First-principles data

Formula  Space group  System  Method  Remark  Result
In$_{2}$S$_{2}$Se  -  V$_{\mathrm{S}}^{0}$ in a sheet, 35-atom cell  r2SCAN meta-GGA  -  height difference Δz between the highest and lowest atoms 6.430 Å; average displacement of first-nearest-neighbor atoms away from the defect site 0.370 Å; greatest distance moved by any host atom 0.379 Å
ordered Mg$_{1.5}$Zn$_{0.5}$Au  P4/mmm  Hg$_{\mathrm{Au}}$, 1 in 16  r2SCAN meta-GGA  -  density of states within about 0.4 eV of the Fermi energy 0.283 states/eV per atom
Mg$_{3}$O$_{2}$S$_{3}$SeTe$_{2}$Zn$_{5}$  Pmm2  -  r2SCAN meta-GGA  -  calculated band gap 0.00 eV
AuSn2  C2/c  (001) surface, 4.3 Å film  vdW-DF2  -  density of states within about 0.2 eV of the Fermi energy 0.467 states/eV per atom
Si8C7Ge  Pmm2  -  r2SCAN meta-GGA  -  unit cell dimension a 3.136 Å; lattice parameter b 6.401 Å; c 9.058 Å
Ag$_{8}$Cr  I4/mmm  V$_{\mathrm{Ag}}^{0}$ (next to 10 Ag and 2 Cr), 27-atom cell  mBEEF  -  density of states within about 0.4 eV of the Fermi energy 0.280 states/eV per atom; total spin magnetic moment of the cell 14.07 Bohr magnetons; maximum site-projected spin moment 4.141 Bohr magnetons
PtSn$_{3}$Sr  Fmm2  -  DFT (PBEsol)  -  unit cell dimension a 6.846 Å; lattice parameter b 6.815 Å; c 11.05 Å; volumetric mass density 8.227 g cm⁻³; average nearest-neighbour interatomic distance 2.806 Å; average nearest-neighbor distance around Pt (CN = 5) 2.648 Å
La$_{5}$Sb$_{6}$Y  C2/m  (010) slab, 6.8 Å film  HSE06 hybrid DFT  -  work function Φ 3.60 eV
Au$_{6}$InMg  P$\bar{6}$m2  -  r2SCAN-L  doubtful  density of states within about 0.4 eV of the Fermi energy 0.335 states/eV per atom
Ni$_{2}$Sc$_{2}$Si  Immm  Ga$_{\mathrm{Si}}$, 16.7% Ga  HSE06 hybrid DFT  -  density of states within about 0.4 eV of the Fermi energy 0.459 states/eV per atom
Al$_{3}$CrO$_{8}$Zn$_{2}$  R$\bar{3}$m  O$_{\mathrm{i}}^{0}$, 28-atom cell  HSE06 hybrid DFT  -  calculated largest E$_{g}$ near the Fermi energy 4.963 eV; calculated HOMO-LUMO gap 4.963 eV; total spin magnetic moment of the cell 6 Bohr magnetons; maximum site-projected spin moment 2.558 Bohr magnetons
F$_{13}$SSr$_{4}$Zn$_{3}$  Pm  close pair  HSE06 hybrid DFT  -  minimum distance between the two sulfur atoms 2.083 Å
Co6BSnPb  F-43m  -  r2SCAN meta-GGA  -  magnetization M 1.01 μB/atom
Cl$_{6}$Rb$_{2}$Re  Fm$\bar{3}$m  V$_{\mathrm{Re}}^{0}$, 36-atom cell  DFT (PBEsol)  not the ground state  total spin magnetic moment of the cell 5 Bohr magnetons; maximum site-projected spin moment 1.192 Bohr magnetons
Mo$_{3}$NbS$_{3}$Se$_{5}$  Cm  -  GFN1-xTB (tight binding)  doubtful: it relaxed to a cell whose proportions differ from the given one's by over 8%  density of states within about 0.4 eV of the Fermi energy 0.408 states/eV per atom
Al$_{3}$NiRhRu  P4mm  Ge$_{\mathrm{Al}}$ (next to 6 Al, 4 Ni and 4 Ru), 1 in 12  HISS  -  density of states within about 0.4 eV of the Fermi energy 0.163 states/eV per atom
Ca3MnGa3Ge2  P-62m  -  PBEsol+DMFT  -  maximum long-time d-shell magnetic moment in the paramagnetic phase 3.397 Bohr magnetons; largest instantaneous d-shell magnetic moment 3.547 Bohr magnetons
C$_{5}$Mo$_{2}$Si$_{3}$  Cm  V$_{\mathrm{Si}}^{0}$ (site 1 of 2), 30-atom cell  optB88-vdW  -  density of states within about 0.4 eV of the Fermi energy 0.398 states/eV per atom
CHf$_{2}$N$_{2}$Zr  Immm  (010) slab, 11.4 Å film  HSE06 hybrid DFT  -  calculated band gap 0.00 eV
Bi$_{2}$MgSr$_{2}$  Cmc2$_{1}$  (100) slab, 9.7 Å film  r2SCAN+SOC  doubtful: it includes the strain energy of another functional's geometry  surface energy 0.72 J/m²
Ru$_{4}$Si$_{3}$Ti  Pmmm  -  DFT (PBEsol)  -  volume per atom 12.7 Å^3/atom
AgFeZr$_{4}$  P4/mcc  (110) slab, 9.2 Å film  AM05  -  density of states within about 0.2 eV of the Fermi energy 1.068 states/eV per atom
Se$_{8}$Sn$_{2}$TiV  P1  I$_{\mathrm{Se}}$ (site 6 of 8), 1 in 16  HISS  -  total spin magnetic moment of the cell 2.855 Bohr magnetons; maximum site-projected spin moment 1.939 Bohr magnetons
In$_{2}$Mg$_{7}$  P$\bar{3}$1m  (10$\bar{1}$0) slab, 9.5 Å film  r2SCAN meta-GGA  -  work function Φ 3.66 eV